Computed values

Ba2RhPd (P21/m)
functional: r2SCAN
avg. Bader charge (Ba): 1.11 e
avg. Bader charge (Rh): -1.17 e
avg. Bader charge (Pd): -1.06 e

Li7NpS6 (R3, No. 146)
functional: r2SCAN
avg. Bader charge (Li): 0.89 e
avg. Bader charge (Np): 2.07 e
avg. Bader charge (S): -1.38 e

Cl9K3Mo2 (P63/m, No. 176)
functional: r2SCAN+U+rVV10
avg. Bader charge (K): 0.89 e
avg. Bader charge (Mo): 1.70 e
avg. Bader charge (Cl): -0.67 e

Cs2Sb2Se5 (P-1, No. 2)
functional: r2SCAN+rVV10
avg. Bader charge (Cs): 0.80 e
avg. Bader charge (Sb): 0.90 e
avg. Bader charge (Se): -0.68 e

VWCr2 (F-43m)
functional: r2SCAN
avg. Bader charge (V): 0.64 e
avg. Bader charge (W): -0.91 e
avg. Bader charge (Cr): 0.14 e

H2O2PRb (Pnma, No. 62)
functional: r2SCAN
avg. Bader charge (Rb): 0.89 e
avg. Bader charge (H): -0.60 e
avg. Bader charge (P): 3.43 e
avg. Bader charge (O): -1.56 e

La2Ni3ZnGa4 (P-4m2)
functional: r2SCAN
avg. Bader charge (La): 1.52 e
avg. Bader charge (Ni): -0.65 e
avg. Bader charge (Zn): -0.19 e
avg. Bader charge (Ga): -0.22 e

NbMo4Cr (P4/mmm)
functional: r2SCAN
avg. Bader charge (Nb): 0.61 e
avg. Bader charge (Mo): -0.21 e
avg. Bader charge (Cr): 0.22 e

La2S5YZn (Cmc21, No. 36)
functional: r2SCAN
avg. Bader charge (La): 1.83 e
avg. Bader charge (Y): 1.93 e
avg. Bader charge (Zn): 0.88 e
avg. Bader charge (S): -1.29 e

Sm2MnTiO6 (P21/c)
functional: r2SCAN+U
avg. Bader charge (Sm): 2.19 e
avg. Bader charge (Mn): 1.53 e
avg. Bader charge (Ti): 2.35 e
avg. Bader charge (O): -1.38 e

CuAs7PS7Br (P21/c)
functional: r2SCAN+rVV10
avg. Bader charge (Cu): 0.49 e
avg. Bader charge (As): 0.48 e
avg. Bader charge (P): 0.96 e
avg. Bader charge (S): -0.61 e
avg. Bader charge (Br): -0.58 e

Al2Au2MgY (P-3m1, No. 164)
functional: r2SCAN
avg. Bader charge (Y): 1.76 e
avg. Bader charge (Mg): 1.61 e
avg. Bader charge (Au): -2.98 e
avg. Bader charge (Al): 1.29 e